First-principles data

At the optB88-vdW level, the V_P^{0} defect (next to 4 Al) in ordered Ga0.25Al0.75P0.75As0.25 (R3m) (32-atom cell, from the pure elements) (remark: doubtful: it includes the strain energy of another functional's geometry) shows a formation energy E_f of 3.74 eV.

According to LDA, an ordered Ge0.5Si0.5O2(110) slab (C2221) (5.0 Å film) has a VBM depth below vacuum of 8.70 eV.

According to GGA-PBEsol, a LiBiSeTe(100) slab (Pmn21) (8.9 Å film) has a mean distance to the closest neighbouring atom of 2.775 Å, a separation of the film's two opposite outermost atomic planes of 7.096 Å and a shortest interatomic contact of 2.520 Å.

According to r²SCAN+SOC, WMoN2 (Pmm2) (remark: doubtful: it includes the strain energy of another functional's geometry) has a formation energy per atom of -0.27 eV/atom.

At the LDA level, a 2D sheet of Fe2AsCl (P4mm) (2 layers) (remark: doubtful) shows an E_vac − EF of 4.83 eV.

According to LDA, ordered In0.75Ga0.25Sb0.25P0.75 (R3m) has a theoretical highest occupied to lowest unoccupied eigenvalue gap of 0.068 eV.

At the GGA-PBE level, NbSiC2 (P63mc) (remark: without LO-TO splitting) shows a maximum zone-center phonon frequency (no LO-TO splitting) of 693 cm⁻¹.

At the PET-OMat-S (machine-learned potential) level, the (11-20) surface of Ga4P2AsSb (R3m) (4.1 Å film) shows a surface formation energy of 0.42 J/m².

At the GGA-PBEsol level, the (11-20) surface of WMo2N3 (P-6m2) (7.1 Å film) shows an E_vac − EF of 4.48 eV.

At the HSE06@PBE level, the Nb_i^{0} defect in LaYNb2O8 (C2) (24-atom cell) shows a theoretical largest gap near EF of 3.281 eV, a theoretical highest occupied to lowest unoccupied eigenvalue gap of 1.093 eV, a net μ_spin per cell of 1 μB and a maximum site-projected spin moment of 0.324 μB.

According to PET-OMat-S+D3(BJ) (machine-learned potential), a wurtzite MgSe(11-20) slab (8.4 Å film) has a surface formation energy of 0.59 J/m².

At the GGA-PBEsol level, PbSi3C4 (P3m1) shows a hole conductivity effective mass (directional harmonic mean) of 0.586 m₀, a Voigt–Reuss–Hill shear modulus of 130.6 GPa, an E_VRH of 315.2 GPa, a C11 of 371.0 GPa and a C12 of 94.72 GPa.

At the MACE-MPA-0+D3(BJ) (machine-learned potential) level, a 2D sheet of ScSbSe2Te (R3m) (2 layers) shows an energy of cleavage of 0.51 J/m².

According to r²SCAN, a vanadium-on-tungsten substitution in WS3 (Pm-3m) (1 in 8) (remark: doubtful) has a ΔE_sub of -0.29 eV.

At the r²SCAN level, V substituting for Mo in a sheet of WMoS2Te2 (under +2.4% of biaxial strain in its plane, 25% V) shows an E_vac − EF of 5.08 eV.

According to GGA-PBE, the V_Al^{0} defect (next to 6 Cu and 2 Ni) in NiCu2Al3 (P2/m) (24-atom cell) has a density of states within about 0.4 eV of the Fermi energy of 0.267 states/eV per atom.